Computed values

compound & symmetry & system & theory & remark & result & measured \\
\hline
ordered AlAs$_{0.5}$Sb$_{0.5}$ & P3m1 & - & GW (G0W0@PBEsol) & - & calculated E$_{gap}$ 1.04 eV & - \\
HfWTi2O8 & Pmmm & - & DFT (PBE) & - & ΔH$_f$ -2.78 eV/atom & - \\
ordered Sc$_{0.25}$In$_{0.25}$Al$_{0.25}$Ga$_{0.25}$N & Imma & (010)-plane biaxial strain: -0.8% & DFT (PBEsol) & - & length of lattice vector a 6.088 Å; lattice parameter b 6.253 Å; c 8.609 Å; density 6.334 g/cm3; mean nearest-neighbour distance 2.113 Å; minimum first-shell distance around In 2.237 Å & - \\
Bi$_2$MnMg & P4/nmm & - & DFT (PBEsol) & - & density 8.698 g/cm3; mean nearest-neighbour distance 2.952 Å; length of lattice vector a 4.423 Å; c 9.706 Å; average distance from the Mg site to its 12 nearest neighbors 3.246 Å & - \\
KAgO & I4/mmm & - & r2SCAN meta-GGA & doubtful & direction-averaged hole mass m$_h$ (harmonic mean) 3.334 m_0 & - \\
Bi$_2$MnCa & I-4m2 & +3% strain applied along the [100] axis & DFT (PBEsol) & - & c 20.89 Å; density 8.086 g/cm3; mean nearest-neighbour distance 3.013 Å; minimum first-shell distance around Bi 2.769 Å; largest Bi–ligand distance in the first coordination shell 3.431 Å; average transverse strain -0.971 % & - \\
ordered Ga$_{0.5}$Al$_{0.5}$P & Cm & - & r2SCAN meta-GGA & doubtful & CBM effective mass 0.35 m_0 & - \\
Pd$_2$Ag$_2$Au & Aea2 & - & PET-OMAD-S (machine-learned potential) & - & lowest zone-centre optic mode frequency (negative when imaginary) -45.41 cm^-1 & - \\
SnS & - & two-dimensional (2D) nanosheet & HSE06@PBE & - & electron affinity 2.87 eV & - \\
KBiTi2O6 & Fm-3m & - & DFT (PBE) & doubtful & direction-averaged hole mass m$_h$ (harmonic mean) 1.525 m_0 & - \\
vacancy-ordered double perovskite potassium hexachlorotitanate & - & uniaxial strain ε = -1.6% along [110] & r2SCAN meta-GGA & - & calculated minimum direct band gap 2.369 eV & - \\
FeBrCl & - & sheet & DFT (PBE) & - & density of states N(E) averaged over approximately E$_F$ ± 0.2 eV 0.916 states/eV per atom; spin polarization ratio near the Fermi energy -100 %; largest on-site spin moment 3.590 μB & - \\
PbSi$_5$N$_8$ & Pm & - & DFT-LDA & doubtful & direction-averaged hole mass m$_h$ (harmonic mean) 2.082 m_0 & - \\
HfSi$_4$C$_5$ & P3m1 & - & GFN1-xTB (tight binding) & - & K$_0$ 171 GPa & - \\
CdLi$_2$SiTe$_4$ & I-4 & - & PW91 & - & calculated E$_{gap}$ 1.68 eV & - \\
PbNiCu$_2$ & Fm-3m & - & SevenNet-l3i5 (machine-learned potential) & without LO-TO splitting & highest Γ-point phonon frequency 136 cm^-1 & - \\
GeSe$_2$ & Ibam & same cell size and shape as SiSe$_2$ & rev-vdW-DF2 & - & calculated minimum direct band gap 0.659 eV & unstrained GeSe2 (P21/c): band gap 2.5 eV (crystalline) \\
ordered In$_{0.5}$Ga$_{0.5}$N & P3m1 & +2% strain applied along the [11-20] axis & DFT (PBE) & - & strain energy per atom 3.064 meV atom⁻¹; uniaxial stress (tension positive) 3.569 GPa & - \\
half-Heusler ZnNiSb & - & +1.5% strain applied along the [111] axis & PET-MAD-S 1.6 (machine-learned potential) & - & volume 17.1 Å³ per atom & - \\
TiSiO$_4$ & Cmmm & - & r2SCAN meta-GGA & - & transverse wave speed c$_T$ in a polycrystalline solid 6.148 km/s; Debye characteristic temperature from elastic data 973.8 K & - \\
ordered Hg$_{0.5}$Zn$_{0.5}$Se & P3m1 & - & r2SCAN meta-GGA & - & volume 26.1 Å³ per atom & - \\
ordered SrZr$_{0.5}$Ti$_{0.5}$O$_3$ & P4/mmm & at 6 GPa & r2SCAN meta-GGA & - & volume 12.7 Å³ per atom & - \\
MnGeO$_3$ & R3c & at 2.5 GPa & mBJ & not the ground state & calculated E$_{gap}$ 1.64 eV & - \\
InPdLi$_2$ & F-43m & same cell size and shape as Li$_2$PdAl & vdW-DF2 & - & lowest zone-centre optic mode frequency (negative when imaginary) 161.2 cm^-1 & - \\